Computed values

Q: What does DFT (r2SCAN) give for a neutral platinum-site vacancy (VPt) (site 1 of 4) in FePt₉Cu₂ (space group P4/mmm) (48-atom supercell) (remark: not the ground state)?
A: The density of electronic states g(E) within roughly 0.4 eV on either side of the Fermi level is 0.800 states/eV per atom, the near-EF spin polarization is -7.91 % and the maximum local spin moment is 3.568 μB.

Q: What does r2SCAN+rVV10+SOC give for O substituting for N (site 2 of 2) in Ta2CN (space group P-6m2) (8.33% O)?
A: The density of electronic states g(E) within roughly 0.4 eV on either side of the Fermi level is 0.441 states/eV per atom.

Task: estimate the DFT (PBEsol) result for Al substituting for Zn (next to 12 Zn) in PdZn7 (space group Fm-3m) (1 in 28).
Answer: density of electronic states g(E) within roughly 0.4 eV on either side of the Fermi level 0.283 states/eV per atom

Task: estimate the HISS result for a neutral N interstitial in LaAg5 (space group F-43m) (24-atom cell).
Answer: density of electronic states g(E) within roughly 0.4 eV on either side of the Fermi level 0.374 states/eV per atom

Q: What does DFT (PBEsol) give for AuCu₂GaTe₄ (space group I4̄2m)?
A: The density of electronic states g(E) within roughly 0.4 eV on either side of the Fermi level is 0.514 states/eV per atom.

Task: estimate the TPSS result for TaV₂Ni (space group Ama2).
Answer: density of electronic states g(E) within roughly 0.4 eV on either side of the Fermi level 1.271 states/eV per atom

Q: What does DFT (r2SCAN) give for a neutral Te-on-As antisite in La2AsTe (space group P4/mmm) (32-atom cell) (remark: doubtful)?
A: The density of electronic states g(E) within roughly 0.4 eV on either side of the Fermi level is 0.498 states/eV per atom.

Task: estimate the SCAN+rVV10 result for vanadium incorporated on the silicon sublattice in ε-FeSi-type NiSi (site fraction 1/16).
Answer: density of electronic states g(E) within roughly 0.4 eV on either side of the Fermi level 0.429 states/eV per atom

Q: What does DFT (PBEsol) give for a neutral silicon-site vacancy (VSi) in Ba₃Ga₂Si₂ (space group Immm) (35-atom supercell)?
A: The density of electronic states g(E) within roughly 0.4 eV on either side of the Fermi level is 0.576 states/eV per atom.

Task: estimate the DFT (PBEsol) result for sulfur incorporated on the oxygen sublattice (SO) (next to 1 Co) in Sr₄TiCoO₈ (space group Cmmm) (site fraction 1/16).
Answer: density of electronic states g(E) within roughly 0.4 eV on either side of the Fermi level 0.353 states/eV per atom, near-EF spin polarization -62.29 %, total spin moment ms of the cell 2 μB and maximum local spin moment 0.714 μB

Q: What does r2SCAN+rVV10 give for manganese incorporated on the magnesium sublattice (MnMg) (site 2 of 3) in Mg₅Sb (space group Cmmm) (site fraction 1/30)?
A: The density of electronic states g(E) within roughly 0.4 eV on either side of the Fermi level is 0.376 states/eV per atom, the near-EF spin polarization is -1.52 %, the total spin moment ms of the cell is 3.982 μB and the maximum local spin moment is 4.281 μB.

Task: estimate the DFT (PBEsol) result for cobalt incorporated on the palladium sublattice (CoPd) (site 1 of 3) in La₄Pd₃Ag (space group Pmm2) (site fraction 1/12).
Answer: density of electronic states g(E) within roughly 0.4 eV on either side of the Fermi level 0.846 states/eV per atom

Task: estimate the r2SCAN-L result for a neutral palladium-site vacancy (VPd) in PdCuAsO (space group P4/nmm) (32-atom supercell).
Answer: density of electronic states g(E) within roughly 0.4 eV on either side of the Fermi level 0.441 states/eV per atom

Task: estimate the DFT (r2SCAN) result for silver incorporated on the magnesium sublattice (AgMg) in SrMg₂PtGe (space group I4mm) (site fraction 1/10).
Answer: density of electronic states g(E) within roughly 0.4 eV on either side of the Fermi level 0.431 states/eV per atom

Q: What does r2SCAN+rVV10 give for Zn substituting for Cu in Ta2CuAl5 (space group P4/mmm) (1 in 4)?
A: The density of electronic states g(E) within roughly 0.4 eV on either side of the Fermi level is 0.438 states/eV per atom.

Task: estimate the DFT (PBEsol) result for a neutral Pd vacancy (site 1 of 4) in Nb2VPd9 (space group P4/mmm) (24-atom cell).
Answer: density of electronic states g(E) within roughly 0.4 eV on either side of the Fermi level 1.005 states/eV per atom, near-EF spin polarization 45.95 %, total spin moment ms of the cell 6.325 μB and maximum local spin moment 2.148 μB

Task: estimate the DFT (r2SCAN) result for Nb₃Mo₅ (space group Im3̄m).
Answer: density of electronic states g(E) within roughly 0.4 eV on either side of the Fermi level 0.548 states/eV per atom

Q: What does DFT-LDA give for ZrCoNiZn (space group F-43m)?
A: The density of electronic states g(E) within roughly 0.4 eV on either side of the Fermi level is 0.750 states/eV per atom.

Q: What does DFT (r2SCAN) give for indium incorporated on the tantalum sublattice (InTa) (next to 6 S) in TaWS₃Se (space group P1) (site fraction 1/4) (remark: doubtful: the cells may differ in a second way, such as a distortion that only some of them made, so their differences needn't come from the stated change)?
A: The density of electronic states g(E) within roughly 0.4 eV on either side of the Fermi level is 0.385 states/eV per atom.

Q: What does HISS give for La₃RhPt₂In₃ (space group P31m)?
A: The density of electronic states g(E) within roughly 0.4 eV on either side of the Fermi level is 0.573 states/eV per atom.

Task: estimate the vdW-DF-cx result for a neutral aluminum-on-ruthenium antisite defect (AlRu) (next to 6 Al and 2 Ti) in TiRu₆Al₅ (space group I4/mmm) (24-atom supercell) (remark: doubtful).
Answer: density of electronic states g(E) within roughly 0.4 eV on either side of the Fermi level 0.514 states/eV per atom

Task: estimate the DFT (r2SCAN) result for Hf substituting for Ti (site 2 of 2) in TiTaRu2 (space group Cmmm) (1 in 6).
Answer: density of electronic states g(E) within roughly 0.4 eV on either side of the Fermi level 0.974 states/eV per atom

Task: estimate the r2SCAN+D3(BJ)+SOC result for Y₅C (space group R3̄m).
Answer: density of electronic states g(E) within roughly 0.4 eV on either side of the Fermi level 1.149 states/eV per atom

Task: estimate the DFT (PBEsol) result for TiTa2C2 (space group C2/c).
Answer: density of electronic states g(E) within roughly 0.4 eV on either side of the Fermi level 0.491 states/eV per atom